| compound | system | functional | remark | initial-state Ge 2p core-level binding energy shift relative to the pristine crystal for an atom 3.9 Å from the defect center (higher value of 2 inequivalent site types at that distance) [eV] | Ge 2p binding energy shift relative to defect-free bulk in the initial-state approximation (single atom 4.3 Å from the defect centre) [eV] | initial-state Ge 2p core-level binding-energy shift relative to the perfect crystal, averaged over 2 atoms 4.4 Å from the defect center (3rd highest value among 3 site types at that distance) [eV] | initial-state Ge 2p core-level shift (ΔBE) from pristine bulk for one atom in the shell 4.4 Å from the defect center, ranked 2nd of the shell's 3 site classes by decreasing value [eV] | initial-state Ge 2p BE shift vs. pristine bulk (one atom at 4.4 Å from the defect center, highest-valued of 3 distinct environments there) [eV] |
|---|---|---|---|---|---|---|---|---|
| α-germanium | Al substitutional neighboring F at an interstitial site, at the measured lattice, charge 0 | DFT (r2SCAN) | such values missed their lab check; one k-point can split like atoms by about 0.3 eV | 0.08 | 0.10 | -0.12 | -0.09 | 0.10 |